At the DFT-LDA level, Rb$_{2}$MgZn$_{2}$Se$_{4}$ in C2/m, no. 12 shows a CBM effective mass of 0.17 m₀.

According to PBEsol+D3(BJ), BeCuGaTe3 in Cm has a CBM effective mass of 0.18 m₀.

According to OFR2, Sr$_{3}$GeO in Imma, no. 74 has a CBM effective mass of 0.14 m₀.

According to PBEsol+D3(BJ), BaRaCaSO$_{6}$ in F$\bar{4}$3m, no. 216 has a CBM effective mass of 0.50 m₀.

At the DFT (PBEsol) level, ScInY$_{2}$N$_{4}$ in Cm, no. 8 shows a CBM effective mass of 0.37 m₀.

At the DFT (PBEsol) level, Ga$_{4}$BAs$_{3}$Sb$_{2}$ in Cm, no. 8 (remark: doubtful: the gap is so narrow that the bands may be inverted) shows a CBM effective mass of 0.19 m₀.

According to r2SCAN meta-GGA, PoAlGaO$_{4}$ in I$\bar{4}$m2, no. 119 has a CBM effective mass of 0.49 m₀.

At the DFT (PBEsol) level, strontium hexafluorozirconate in Fm$\bar{3}$m, no. 225 (remark: doubtful) shows a CBM effective mass of 3.11 m₀.

At the r2SCAN+D3(BJ) level, Bi$_{3}$SbS$_{3}$Te$_{3}$ in Pm, no. 6 shows a CBM effective mass of 0.20 m₀.

At the r2SCAN meta-GGA level, aluminum orthoarsenate in Cmcm, no. 63 shows a CBM effective mass of 0.41 m₀.

At the r2SCAN meta-GGA level, InAlO$_{3}$ in R3c, no. 161 shows a CBM effective mass of 0.31 m₀.

According to DFT-LDA, KGaS$_{3}$ in Cmc2$_{1}$, no. 36 has a CBM effective mass of 0.28 m₀.